Computed values

Task: estimate the LDA result for InGaAl2N3As (space group Pm) (remark: doubtful: it includes the strain energy of another functional's geometry).
Answer: energy of mixing from Ga2Al2N3As and In2Al2N3As in the Pm structure 47.15 meV/atom